First-principles data

## monoclinic lithium iron oxide (Li₂FeO₃) (Cc)
r²SCAN+U results
ferromagnetic stabilization energy relative to the lowest competing magnetic order: -14 meV per magnetic atom

## MnAu2 (Pnma)
DFT (r2SCAN) results
ferromagnetic stabilization energy relative to the lowest competing magnetic order: -42.5 meV per magnetic atom

## NaTl2MoF6 (Fm-3m)
r²SCAN+U results
remark: the magnetic order is undecided
ferromagnetic stabilization energy relative to the lowest competing magnetic order: 0.0 meV per magnetic atom

## rhombohedral manganese chromium oxide (Mn₁₅CrO₂₄) (R3̄)
r²SCAN+U results
ferromagnetic stabilization energy relative to the lowest competing magnetic order: 7.2 meV per magnetic atom

## orthorhombic CsMnHfAsS₂ (Cmcm)
r²SCAN+rVV10 results
ferromagnetic stabilization energy relative to the lowest competing magnetic order: -184 meV per magnetic atom

## Ba3SrCuO5 (Pmmn)
DFT (r2SCAN) results
ferromagnetic stabilization energy relative to the lowest competing magnetic order: -58 meV per magnetic atom

## CrAsO4 (Cmmm)
r²SCAN+U results
ferromagnetic stabilization energy relative to the lowest competing magnetic order: -44 meV per magnetic atom